r2SCAN+D3(BJ) predicts that AcKSe2 in R-3m (-1% biaxial strain in the (0001) plane) has an energy relative to the unstrained cell of 1.573 meV/atom and a mean in-plane stress, positive in tension of -0.750 GPa.
PET-MAD-S 1.6 (machine-learned potential) predicts that intermetallic Ba6NaCd2In3 in Immm has a transverse speed of sound in a polycrystal of 1.623 km/s and an elastic Debye temperature of 158.0 K.
DFT-PBEsol gives Bi2ScAlO6 in R3 a bulk modulus of 121 GPa.
DFT-r2SCAN predicts that BeCd4S5 (beryllium cadmium sulfide) in I-4 has a volume of 22.6 Å³ per atom.
PET-OMAD-S (machine-learned potential) predicts that intermetallic BaAgIn2 in R3m has a lowest optical phonon at the zone centre (negative if imaginary) of 62.30 cm⁻¹.
PET-OMAD-S (machine-learned potential) predicts that NbW2CN2 in Amm2 has a shear modulus (Hill average) of 183.7 GPa, a Young's modulus (Hill average) of 467.5 GPa, a Poisson's ratio (Hill average) of 0.272, a longitudinal speed of sound in a polycrystal of 6.636 km/s, a transverse speed of sound in a polycrystal of 3.712 km/s and an elastic Debye temperature of 563.8 K.
PET-OMAD-S (machine-learned potential) predicts that MgNb2Ir3 in P4/mmm has a bulk modulus of 201 GPa.
DFT-PBEsol gives GaY4N5 (gallium yttrium nitride) in Imm2 an electron effective mass of 0.32 electron masses.